| Formula | System | Functional | Mean Bader charge (added F bonded to 1 Hf) [e] | Mean F-Hf bond length (added F bonded to 1 Hf) [Å] |
|---|---|---|---|---|
| hydroxylated monoclinic HfO2(-111), with 2.3 terminal OH and 2.3 bridging OH per nm², after adsorbing 3.1 HF per nm² | 1.31 nm² cell | r2SCAN+rVV10 | -0.78 | 2.033 |